Computed values

gaseous Fe(CO)3, name: tricarbonyliron by ωB97M-V//ωB97X-D3(BJ) (remark: not checked against measurements; the double hybrid and the other functionals disagree; spin-contaminated) → vertical electron affinity EA_v 0.93 eV
gaseous NbI4, name: niobium tetraiodide by CCSD(T)//ωB97X-D3(BJ) (remark: not checked against measurements; probably a little low, as the bonds to iodine come out too short) → vertical electron affinity EA_v 2.53 eV, VDE (anion) 2.91 eV
gaseous IF7, name: iodine heptafluoride by ωB97M-V//ωB97X-D3(BJ) (remark: not checked against measurements; unsure, as CCSD(T) disagrees) → vertical electron affinity EA_v 3.60 eV, adiabatic electron affinity (AEA) 4.85 eV, VDE (anion) 5.66 eV
gaseous SiHBr, name: bromosilylene by B2GP-PLYP-D3(BJ)//ωB97X-D3(BJ) (remark: not checked against measurements) → vertical electron affinity EA_v 1.07 eV, adiabatic electron affinity (AEA) 1.26 eV, VDE (anion) 1.39 eV
gaseous HfO, name: hafnium monoxide by ωB97M-V//ωB97X-D3(BJ) (remark: not checked against measurements; includes a large, rough spin-orbit shift) → vertical electron affinity EA_v 0.46 eV, adiabatic electron affinity (AEA) 0.52 eV, VDE (anion) 0.63 eV
gaseous MoMe5, name: pentamethylmolybdenum by CCSD(T)//ωB97X-D3(BJ) (remark: not checked against measurements; spin-contaminated) → vertical electron affinity EA_v 0.30 eV
gaseous SeI2, name: selenium diiodide by CCSD(T)//ωB97X-D3(BJ) (remark: not checked against measurements; probably a little low, as the bonds to iodine come out too short) → vertical electron affinity EA_v 1.35 eV, VDE (anion) 3.19 eV
gaseous RuO4, name: ruthenium tetroxide by CCSD(T)//ωB97X-D3(BJ) (remark: not checked against measurements; a large triples correction) → vertical electron affinity EA_v 2.18 eV, VDE (anion) 2.61 eV
gaseous Ni(EtCp)2, name: bis(ethylcyclopentadienyl)nickel by PBE0-D3(BJ)//ωB97X-D3(BJ) (remark: not checked against measurements) → vertical electron affinity EA_v -0.02 eV, adiabatic electron affinity (rearranged anion) 0.57 eV, vertical electron detachment energy of the rearranged anion 1.50 eV
gaseous FeO2, name: iron dioxide by ωB97M-V//ωB97X-D3(BJ) (remark: not checked against measurements; a ground state's spin is unsure) → vertical electron affinity EA_v 2.48 eV
gaseous GeBr2I, name: dibromoiodogermyl radical by CCSD(T)//ωB97X-D3(BJ) (remark: not checked against measurements; probably a little low, as the bonds to iodine come out too short) → vertical electron affinity EA_v 3.03 eV, VDE (anion) 4.25 eV
gaseous RhBr, name: rhodium monobromide by B2GP-PLYP-D3(BJ)//ωB97X-D3(BJ) (remark: not checked against measurements) → vertical electron affinity EA_v 1.60 eV, adiabatic electron affinity (AEA) 1.67 eV, VDE (anion) 1.67 eV
gaseous SeHI, name: hydridoiodoselenium by ωB97M-V//ωB97X-D3(BJ) (remark: not checked against measurements; probably a little low, as the bonds to iodine come out too short) → vertical electron affinity EA_v 0.78 eV, VDE (anion) 2.83 eV
gaseous Zr(NH2), name: amidozirconium by r2SCAN-D4//ωB97X-D3(BJ) (remark: not checked against measurements; a ground state's spin is unsure; not a one-electron transition, so may not be a spectrum's first strong band) → vertical electron affinity EA_v 0.51 eV
gaseous SnBr3I, name: tribromoiodotin by PBE0-D3(BJ)//ωB97X-D3(BJ) (remark: not checked against measurements; probably a little low, as the bonds to iodine come out too short) → vertical electron affinity EA_v 1.75 eV, VDE (anion) 3.39 eV
gaseous TiMeF, name: fluoro(methyl)titanium by CCSD(T)//ωB97X-D3(BJ) (remark: not checked against measurements; spin-contaminated) → vertical electron affinity EA_v 0.79 eV, adiabatic electron affinity (AEA) 0.82 eV, VDE (anion) 0.84 eV
gaseous RhCl2Br, name: bromodichlororhodium by CCSD(T)//ωB97X-D3(BJ) (remark: not checked against measurements; a ground state's spin is unsure; spin-contaminated) → vertical electron affinity EA_v 2.94 eV
gaseous MoClI, name: chloroiodomolybdenum by B2GP-PLYP-D3(BJ)//ωB97X-D3(BJ) (remark: not checked against measurements; probably a little low, as the bonds to iodine come out too short) → vertical electron affinity EA_v 1.89 eV, VDE (anion) 2.79 eV
gaseous WOI2, name: diiodooxotungsten by B2GP-PLYP-D3(BJ)//ωB97X-D3(BJ) (remark: not checked against measurements; probably a little low, as the bonds to iodine come out too short) → vertical electron affinity EA_v 1.96 eV, VDE (anion) 2.06 eV
gaseous NiCl2(NH3), name: amminedichloronickel by B2GP-PLYP-D3(BJ)//ωB97X-D3(BJ) (remark: not checked against measurements) → vertical electron affinity EA_v 2.30 eV, adiabatic electron affinity (AEA) 2.38 eV, VDE (anion) 2.52 eV
gaseous GeFI3, name: fluorotriiodogermane by PBE0-D3(BJ)//ωB97X-D3(BJ) (remark: not checked against measurements; probably a little low, as the bonds to iodine come out too short) → vertical electron affinity EA_v 1.56 eV, VDE (anion) 3.15 eV
gaseous ReI, name: rhenium monoiodide by ωB97M-V//ωB97X-D3(BJ) (remark: not checked against measurements; a ground state's spin is unsure; probably a little low, as the bonds to iodine come out too short) → vertical electron affinity EA_v 2.04 eV
gaseous CrCp, name: (cyclopentadienyl)chromium by CCSD(T)//ωB97X-D3(BJ) (remark: not checked against measurements) → vertical electron affinity EA_v 0.94 eV, adiabatic electron affinity (AEA) 0.97 eV, VDE (anion) 1.12 eV
gaseous RuI2, name: ruthenium diiodide by PBE0-D3(BJ)//ωB97X-D3(BJ) (remark: not checked against measurements; probably a little low, as the bonds to iodine come out too short) → vertical electron affinity EA_v 2.73 eV, VDE (anion) 2.81 eV